Calculations on the (F_{O} + S_{O}) complex in monoclinic Ga2O3 with PBE0 yield an association energy for F_{O}^• + S_{O}^•• -> (F_{O}-S_{O})^••• (> 0 is attractive) of -0.50 eV and an association energy for F_{O}^• + S_{O}^× -> (F_{O}-S_{O})^• (> 0 is attractive) of 0.11 eV. With r2SCAN with HSE06 band edges, we obtain for Ge_{i} in trigonal K2GeF6 (under the most favorable growth conditions for the defect) a defect formation enthalpy with the Fermi energy at midgap of 3.08 eV. With DFT (r2SCAN), we obtain for a (010)-oriented surface of Ba2F5 (Ibam, no. 72) (terminated by a half layer of F, with F and Ba beneath) a sphere-integrated magnetisation of the outermost fluorine atoms of 0.48 μB. With DFT (r2SCAN), we obtain for a (101)-oriented surface of ScCoP (Pnma, no. 62) (ScP-terminated, with Sc beneath) a work function φ of 3.04 eV.